First-principles data

Formula & Symmetry & Case & Functional & Remark & Result \\
\hline
4H-SiC & - & defect pair of oxygen at an interstitial site and a titanium-for-silicon substitution, 4H polytype, charge +1, spin 1/2, on the quasi-cubic site of Si, about Cs symmetry, nucleus: C with 3 Si at 1.86 to 1.89 Å and 1 Ti at 2.01 Å, 3.03 Å from the atom with the most spin & PBEsol on HSE06 geometries & - & A_iso(¹³C) 2.78 MHz; ¹³C anisotropic hyperfine parameter b (A∥ = a + 2b) 5.09 MHz; ∫(ρ↑ − ρ↓) dV over the atom's Voronoi cell 0.045 electrons \\
C & Fd-3m & Mn on C's site, charge 0, spin 1/2, about D2d symmetry, nucleus: C with 4 C at 1.54 to 1.55 Å, 2.96 Å from the atom with the most spin, mean of 4 alike & r2SCAN on HSE06 geometries & in a test radical the isotropic part was over 25% off the all-electron value & A_iso(¹³C) -1.00 MHz; ¹³C anisotropic hyperfine parameter b (A∥ = a + 2b) 0.86 MHz \\